When hexagonal Ba₃Sr₃Ca(0001) surface (space group P6₃/m, #176) (10.3 Å thick layer) is calculated with vdW-DF-cx (remark: doubtful: it includes the strain energy of another functional's geometry), the surface formation energy is 0.53 J/m2.
We ran DFT (PBEsol) on the (010) surface of PbCdSn2Te4 (space group C2/m) (4.4 Å film) and found that its theoretical lowest direct band-gap energy E_dir is 0.978 eV.
When rhombohedral SrMgAuAg (space group R3m, #160) is calculated with DFT (r2SCAN), the theoretical band-gap energy is 0.00 eV.
When Si(Nb) in pyrochlore calcium pyroniobate (1 out of 8) is calculated with DSH, the theoretical max. energy gap near E_F is 2.983 eV, the theoretical highest occupied to lowest unoccupied eigenvalue gap is 0.000 eV, the total spin moment per cell is 1 μ_B and the highest spin magnetic moment among all atomic sites is 0.266 μ_B. Experiment gives undoped Ca2Nb2O7 (phase not stated) a band gap of 4.3 eV (powder).